Simulation summary

r2SCAN (our DFT code, mesh ang: 32) run on Σ11(113) boundary in Co with one C interstitial (site 1) per 2-fold supercell finished: segregation energy per defect = -0.91 eV, boundary energy = -0.15 J/m²
r2SCAN (VASP, on a learned potential's structure, cutoff ev: 450, mesh ang: 32) run on Σ27(115) Cu GB with S_Cu at the large-volume site finished: segregation energy per defect = -0.37 eV, boundary energy = 0.45 J/m²
PET-MAD (a learned potential) run on a (11-24) grain boundary in Ru with N in hole 2 finished: segregation energy per defect = -0.84 eV, excess volume = 0.493 Å
r2SCAN (VASP, on a learned potential's structure, cutoff ev: 450, mesh ang: 45, semicore: True) run on ruthenium (10-14) grain boundary in its second configuration with the tight site vacant finished: segregation energy per defect = -2.29 eV, boundary energy = 2.208 J/m²
PET-MAD (a learned potential) run on a (11-21) grain boundary in Ru with C in hole 2 finished: segregation energy per defect = -0.26 eV, boundary energy = 0.48 J/m², excess volume = 0.308 Å
r2SCAN (VASP, on a learned potential's structure, cutoff ev: 450, mesh ang: 32, semicore: True) run on a (10-12) grain boundary in Ru with S in hole 1 finished: segregation energy per defect = -1.36 eV, boundary energy = -0.25 J/m²
PET-MAD (a learned potential) run on Rh Σ5(310) grain boundary with B at interstitial site 1 finished: segregation energy per defect = -1.10 eV, boundary energy = 0.58 J/m², excess volume = 0.495 Å
r2SCAN (VASP, on a learned potential's structure, cutoff ev: 450, mesh ang: 32) run on iridium Σ11(113) boundary hosting hydrogen in interstitial void no. 1 finished: segregation energy per defect = -0.42 eV, boundary energy = 0.0400 J/m²
r2SCAN (our DFT code, on a learned potential's structure, mesh ang: 32) run on Σ9(114) grain boundary in Mo with substitutional O at the tight site finished: segregation energy per defect = -1.95 eV
HSE06 (our DFT code, on a learned potential's structure, mesh ang: 32) run on Mo Σ5(310) GB with C_i (site 1) + O_i (site 2) + C_Mo (tight site) finished: segregation energy per defect = -2.06 eV
LDA (Quantum ESPRESSO, on a learned potential's structure) run on Σ27(115) iridium grain boundary with phosphorus occupying interstice 1 finished: segregation energy per defect = -2.78 eV, boundary energy = 0.69 J/m²
DFT (r2SCAN) run on iridium Σ19(331) boundary with N incorporated interstitially at position no. 1 finished: segregation energy per defect = -1.33 eV, boundary energy = 0.11 J/m², excess volume = 0.815 Å, specific resistance = 0.763 fΩ m²
DFT (r2SCAN) run on Mo Σ5(210) grain boundary with S at interstitial site 1 finished: segregation energy per defect = -2.91 eV, boundary energy = 0.14 J/m², excess volume = 0.667 Å, specific resistance = 1.166 fΩ m²
DFT (r2SCAN) run on Rh Σ11(113) GB with S substituted at its most open site finished: segregation energy per defect = -1.00 eV, boundary energy = -0.83 J/m², excess volume = 1.20 Å, specific resistance = 0.542 fΩ m²
HSE06 (VASP, on a learned potential's structure, mesh ang: 20) run on rhodium Σ19(331) boundary with O incorporated interstitially at position no. 1 finished: segregation energy per defect = -1.17 eV
DFT (r2SCAN) run on Co Σ11(113) GB with S substituted at its most open site finished: segregation energy per defect = -0.46 eV, excess volume = 1.17 Å